[HSE06] SnCu2K2Te4 (Fmm2): theoretical Eg = 0.85 eV
[HSE06] SnInF3 (Cm): theoretical Eg = 3.72 eV